Simulation summary

La2Au3GaAl4 [P-4m2] was studied in r2SCAN, where its plasma frequency equals 4.74 eV, its rms Fermi velocity equals 6.91 ×10⁵ m/s, its resistivity times mean free path equals 15.7 ×10⁻¹⁶ Ω m², its lowest plasma frequency equals 3.30 eV, its highest plasma frequency equals 5.31 eV and its resistivity times mean free path along best axis equals 12.5 ×10⁻¹⁶ Ω m².
Within r2SCAN, hexagonal Ca2Mg3Ir [P63/mmc] is found to have a plasma frequency of 3.37 eV, a rms Fermi velocity of 3.79 ×10⁵ m/s, a resistivity times mean free path of 17.5 ×10⁻¹⁶ Ω m², a lowest plasma frequency of 3.37 eV, a highest plasma frequency of 3.38 eV and a resistivity times mean free path along best axis of 17.1 ×10⁻¹⁶ Ω m².
PtZn2 [Pnma] was studied in r2SCAN, where its plasma frequency equals 6.15 eV, its rms Fermi velocity equals 9.67 ×10⁵ m/s, its resistivity times mean free path equals 13.0 ×10⁻¹⁶ Ω m², its lowest plasma frequency equals 4.43 eV, its highest plasma frequency equals 7.96 eV and its resistivity times mean free path along best axis equals 8.29 ×10⁻¹⁶ Ω m².
Within r2SCAN, La2Pt4AgZn3 [P-4m2] is found to have a plasma frequency of 3.91 eV, a rms Fermi velocity of 5.14 ×10⁵ m/s, a resistivity times mean free path of 17.6 ×10⁻¹⁶ Ω m², a lowest plasma frequency of 3.79 eV, a highest plasma frequency of 3.97 eV and a resistivity times mean free path along best axis of 17.6 ×10⁻¹⁶ Ω m².
Within r2SCAN, monoclinic ordered BaGe0.5Si0.5 [P21/m] is found to have a plasma frequency of 1.68 eV, a rms Fermi velocity of 3.79 ×10⁵ m/s, a resistivity times mean free path of 76.6 ×10⁻¹⁶ Ω m², a lowest plasma frequency of 0.99 eV, a highest plasma frequency of 2.36 eV and a resistivity times mean free path along best axis of 44.3 ×10⁻¹⁶ Ω m².
MgRhZn6 [P6/mmm] was studied in r2SCAN, where its plasma frequency equals 5.12 eV, its rms Fermi velocity equals 6.25 ×10⁵ m/s, its resistivity times mean free path equals 13.2 ×10⁻¹⁶ Ω m², its lowest plasma frequency equals 4.93 eV, its highest plasma frequency equals 5.48 eV and its resistivity times mean free path along best axis equals 13.1 ×10⁻¹⁶ Ω m².
Within r2SCAN, tetragonal Na2Sc2Bi2O [I4/mmm] is found to have a plasma frequency of 0.85 eV, a rms Fermi velocity of 3.71 ×10⁵ m/s, a resistivity times mean free path of 275 ×10⁻¹⁶ Ω m², a lowest plasma frequency of 0.64 eV, a highest plasma frequency of 0.94 eV and a resistivity times mean free path along best axis of 231 ×10⁻¹⁶ Ω m².
Within r2SCAN, tetragonal Ca2Pd3Ge4Si [P-4m2] is found to have a plasma frequency of 4.34 eV, a rms Fermi velocity of 6.11 ×10⁵ m/s, a resistivity times mean free path of 17.0 ×10⁻¹⁶ Ω m², a lowest plasma frequency of 2.93 eV, a highest plasma frequency of 4.90 eV and a resistivity times mean free path along best axis of 13.9 ×10⁻¹⁶ Ω m².
orthorhombic BaCa5Zn6 [Cmmm] was studied in r2SCAN, where its plasma frequency equals 4.06 eV, its rms Fermi velocity equals 4.88 ×10⁵ m/s, its resistivity times mean free path equals 16.5 ×10⁻¹⁶ Ω m², its lowest plasma frequency equals 3.47 eV, its highest plasma frequency equals 4.52 eV and its resistivity times mean free path along best axis equals 14.0 ×10⁻¹⁶ Ω m².
Sr2AgZn3Ge4 [P-4m2] was studied in r2SCAN, where its plasma frequency equals 4.09 eV, its rms Fermi velocity equals 6.69 ×10⁵ m/s, its resistivity times mean free path equals 21.7 ×10⁻¹⁶ Ω m², its lowest plasma frequency equals 3.08 eV, its highest plasma frequency equals 4.51 eV and its resistivity times mean free path along best axis equals 18.7 ×10⁻¹⁶ Ω m².
tetragonal LaMnNiP2 [I-4m2] was studied in r2SCAN, where its plasma frequency equals 3.39 eV, its rms Fermi velocity equals 4.87 ×10⁵ m/s, its resistivity times mean free path equals 22.9 ×10⁻¹⁶ Ω m², its lowest plasma frequency equals 3.21 eV, its highest plasma frequency equals 3.73 eV and its resistivity times mean free path along best axis equals 20.6 ×10⁻¹⁶ Ω m².
monoclinic NiTi2S4 [C2/m] was studied in r2SCAN, where its plasma frequency equals 2.07 eV, its rms Fermi velocity equals 2.94 ×10⁵ m/s, its resistivity times mean free path equals 36.0 ×10⁻¹⁶ Ω m², its lowest plasma frequency equals 1.92 eV, its highest plasma frequency equals 2.19 eV and its resistivity times mean free path along best axis equals 31.1 ×10⁻¹⁶ Ω m².
Ca4PtAu2 [R-3m] was studied in r2SCAN, where its plasma frequency equals 3.35 eV, its rms Fermi velocity equals 4.43 ×10⁵ m/s, its resistivity times mean free path equals 22.3 ×10⁻¹⁶ Ω m², its lowest plasma frequency equals 3.34 eV, its highest plasma frequency equals 3.35 eV and its resistivity times mean free path along best axis equals 20.9 ×10⁻¹⁶ Ω m².
tetragonal ErAu4 [I4/m] was studied in r2SCAN, where its plasma frequency equals 4.98 eV, its rms Fermi velocity equals 7.82 ×10⁵ m/s, its resistivity times mean free path equals 17.1 ×10⁻¹⁶ Ω m², its lowest plasma frequency equals 4.94 eV, its highest plasma frequency equals 5.00 eV and its resistivity times mean free path along best axis equals 16.3 ×10⁻¹⁶ Ω m².
orthorhombic BaNiSi [Cmce] was studied in r2SCAN, where its plasma frequency equals 2.92 eV, its rms Fermi velocity equals 3.18 ×10⁵ m/s, its resistivity times mean free path equals 19.5 ×10⁻¹⁶ Ω m², its lowest plasma frequency equals 1.74 eV, its highest plasma frequency equals 3.40 eV and its resistivity times mean free path along best axis equals 14.7 ×10⁻¹⁶ Ω m².
Within r2SCAN, NiB [I41/amd] is found to have a plasma frequency of 4.30 eV, a rms Fermi velocity of 2.86 ×10⁵ m/s, a resistivity times mean free path of 9.81 ×10⁻¹⁶ Ω m², a lowest plasma frequency of 3.65 eV, a highest plasma frequency of 4.60 eV and a resistivity times mean free path along best axis of 8.98 ×10⁻¹⁶ Ω m².
Within r2SCAN, orthorhombic MgTi3N [Cmcm] is found to have a plasma frequency of 2.70 eV, a rms Fermi velocity of 2.77 ×10⁵ m/s, a resistivity times mean free path of 19.5 ×10⁻¹⁶ Ω m², a lowest plasma frequency of 2.15 eV, a highest plasma frequency of 3.52 eV and a resistivity times mean free path along best axis of 11.8 ×10⁻¹⁶ Ω m².
orthorhombic Y2Au3Zn2 [Cmcm] was studied in r2SCAN, where its plasma frequency equals 3.86 eV, its rms Fermi velocity equals 4.79 ×10⁵ m/s, its resistivity times mean free path equals 17.0 ×10⁻¹⁶ Ω m², its lowest plasma frequency equals 2.58 eV, its highest plasma frequency equals 5.31 eV and its resistivity times mean free path along best axis equals 9.43 ×10⁻¹⁶ Ω m².
Within r2SCAN, monoclinic Ac3Ru2O10 [C2/m] is found to have a plasma frequency of 0.57 eV, a rms Fermi velocity of 0.99 ×10⁵ m/s, a resistivity times mean free path of 160 ×10⁻¹⁶ Ω m², a lowest plasma frequency of 0.16 eV, a highest plasma frequency of 0.78 eV and a resistivity times mean free path along best axis of 88.6 ×10⁻¹⁶ Ω m².
rhombohedral Y3Pd8Zn [R3m] was studied in r2SCAN, where its plasma frequency equals 3.13 eV, its rms Fermi velocity equals 4.27 ×10⁵ m/s, its resistivity times mean free path equals 22.6 ×10⁻¹⁶ Ω m², its lowest plasma frequency equals 3.08 eV, its highest plasma frequency equals 3.16 eV and its resistivity times mean free path along best axis equals 22.3 ×10⁻¹⁶ Ω m².
Within r2SCAN, orthorhombic ordered Zr2.5Ti2.5Ge3 [Amm2] is found to have a plasma frequency of 2.48 eV, a rms Fermi velocity of 3.00 ×10⁵ m/s, a resistivity times mean free path of 25.0 ×10⁻¹⁶ Ω m², a lowest plasma frequency of 2.17 eV, a highest plasma frequency of 2.95 eV and a resistivity times mean free path along best axis of 17.6 ×10⁻¹⁶ Ω m².
Within r2SCAN, rhombohedral La2PtAl3 [R-3m] is found to have a plasma frequency of 4.13 eV, a rms Fermi velocity of 5.45 ×10⁵ m/s, a resistivity times mean free path of 16.8 ×10⁻¹⁶ Ω m², a lowest plasma frequency of 3.96 eV, a highest plasma frequency of 4.44 eV and a resistivity times mean free path along best axis of 14.7 ×10⁻¹⁶ Ω m².
Within r2SCAN, V2CrAl [P4/mmm] is found to have a plasma frequency of 2.23 eV, a rms Fermi velocity of 2.49 ×10⁵ m/s, a resistivity times mean free path of 27.8 ×10⁻¹⁶ Ω m², a lowest plasma frequency of 0.69 eV, a highest plasma frequency of 2.68 eV and a resistivity times mean free path along best axis of 19.2 ×10⁻¹⁶ Ω m².
Within r2SCAN, Nb10Ge6S [P-31m] is found to have a plasma frequency of 2.72 eV, a rms Fermi velocity of 3.16 ×10⁵ m/s, a resistivity times mean free path of 22.5 ×10⁻¹⁶ Ω m², a lowest plasma frequency of 2.66 eV, a highest plasma frequency of 2.82 eV and a resistivity times mean free path along best axis of 20.1 ×10⁻¹⁶ Ω m².